Calculated properties

Within DFT (PBE), Pb1 Sn1 Te2 (P4/mmm) is found to have a mean atomic volume of 34 Å³ per atom.